Formula, Space group, Case, Method, Result
HfTe5, Cmcm, -, r²SCAN+rVV10, "barrier to sliding 3.43 meV/Å²; barrier to sliding, at the harder gap if there are two 3.43 meV/Å²"
Al26BP27, F-43m, (110) surface, r²SCAN, surface energy 1.03 J/m²
ScVO3, Ibca, "(111) surface, on: cation", r²SCAN+U, adsorption energy of NH3 on a metal or metalloid ion -1.00 eV
Dy2Co2In(061) slab, Cmmm, -, r²SCAN, work function 3.56 eV